First-principles data

| formula | case | functional | remark | harmonic normal-mode frequency [cm-1] |
|---|---|---|---|---|
| α-cristobalite SiO2(101) slab bearing 4.9 single silanols (≡Si-OH) per square nanometer of surface | band of the O-H stretch of OH bonded to Hf (the higher in wavenumber of 2 such; one mode per cell) at the reacting site after the step Hf-O-H* + Ti(OMe)4 → Hf-O-Ti(OMe)3* + MeOH (earlier: HfCl4 binds at O-H and loses Cl as HCl, then H2O replaces the grafted group's Cl with OH, releasing HCl (three times)), simulation cell of 1.6 nm² | rev-vdW-DF2 | such values missed their lab check in r2SCAN+rVV10; the product may have lower forms | 3765 |